First-principles data

DFT-r2SCAN run on lithium zinc nitride (Li₆Zn₉N₈) in Imm2, elements: metals finished: energy of the cheapest swap of two unlike atoms = -0.57 eV
DFT-r2SCAN run on platinum copper phosphide (Pt₅Cu₃P₂) in I4/mmm finished: volume = 14.5 Å³ per atom
DFT-HSE06 run on LiI in Fm-3m finished: theoretical least direct gap = 5.38 eV [experiment: band gap = 6.1 eV (NaCl structure)]
DFT-r2SCAN run on Ta2InC in P63/mmc finished: net magnetic moment = 0.00 μB per atom
r2SCANh run on Na₉Ag₃BiNb₃O₁₆ in R3m finished: net magnetic moment = 0.00 μB per atom
DFT-r2SCAN run on Sc₁₀C₅Sb₄HF in P3̄m1 finished: density = 4.90 g/cm³, energy above competing phases = 9 meV/atom, cohesive energy = 5.44 eV/atom, states at Fermi level = 0.24 per eV per atom
DFT-HSE06 run on thallium strontium zinc oxide (Tl₂Sr₁₁Zn₂₃O₃₆) in P1 finished: theoretical band gap = 2.17 eV
HSEsol run on lithium tantalum selenide (Li₃TaSe₄) in I4̄3m finished: net magnetic moment = 0.00 μB per atom
DFT-r2SCAN run on Ni4Zn5As4 in P-43m finished: net magnetic moment = 0.00 μB per atom
DFT-HSE06 run on Ba6P2S3 in P-3m1 finished: theoretical band gap = 1.86 eV
DFT-r2SCAN run on Zr₄O₁₁H₆ in C2 finished: bulk modulus = 64 GPa
DFT-HSE06 run on Cs₂GeAs₂ in Ibam finished: theoretical band gap = 1.55 eV
PET-MAD, on structures that it relaxed and DFT didn't run on lead scandium oxide (PbScO₂) in R3̄m, (0001) facet (remark: on (0001), next to Pb) finished: barrier to splitting gaseous H2 by a learned potential, which relaxed the structures = 1.86 eV, transition-state energy for splitting H2 by a learned potential, which relaxed the structures = 1.86 eV, energy of H2's fragments side by side by a learned potential, which relaxed the structures = 0.87 eV
DFT-r2SCAN run on nickel zinc silicide (Ni₄Zn₃Si₂) in P4/mmm finished: net magnetic moment = 0.00 μB per atom
DFT-r2SCAN run on LaCeTiO5 in P21/m finished: density = 5.56 g/cm³, energy above competing phases = 24 meV/atom, cohesive energy = 6.99 eV/atom
r2SCAN+rVV10 run on CdCm2Se4 in Fd-3m finished: bulk modulus = 56 GPa
DFT-PBEsol run on Sr₂ThSi₄O₁₂ in P4/nbm finished: net magnetic moment = 0.00 μB per atom
DFT-r2SCAN run on spinel LiTi₂O₄ in Fd3̄m, (100) facet (remark: on (100), S next to Li, H to O) finished: barrier to splitting adsorbed H2S in r2SCAN = 0.08 eV, transition-state energy for splitting H2S in r2SCAN = -0.47 eV
r2SCAN+rVV10 run on CsThRu4Si2P2 in P4/mmm finished: volume = 20.0 Å³ per atom
DFT-r2SCAN run on BaAg₃ZnTa₃O₁₂ in R3̄, (011̄2) facet finished: surface energy = 0.85 J/m²
r2SCAN+U+rVV10 run on LiV₂SbOF₁₄ in Cc finished: density = 3.62 g/cm³, energy above competing phases = 42 meV/atom
DFT-r2SCAN run on CeSi in Pnma, (210) surface finished: adsorption energy of H by r2SCAN = -0.45 eV, adsorption energy of N by r2SCAN = -2.20 eV, adsorption energy of H less that of N by r2SCAN = 1.75 eV
DFT-r2SCAN run on NaLi₂Tl₃Cu₂In₂S₁₀ in C2, neutral copper monovacancy (VCu) finished: change of the net moment by a vacancy = 0.00 μB
r2SCAN+rVV10 run on strontium lanthanum indium arsenide (SrLaIn₂As₃) in P6₃mc finished: net magnetic moment = 0.00 μB per atom